MgCdSe₂ in Pna2₁ was studied in hybrid DFT (HSE06), where its calculated band gap equals 2.64 eV.

Within GW (G₀W₀@r2SCAN), ZrSnO₄ in P2/c (start: r²SCAN) is found to have a calculated band gap of 5.70 eV.